Task: estimate the GGA-PBEsol result for BaCl2 [Pnma] (-0.75% biaxial strain in the (100) plane) (remark: without LO-TO splitting).
Answer: highest phonon wavenumber at q = 0 (without LO–TO splitting) 208 1/cm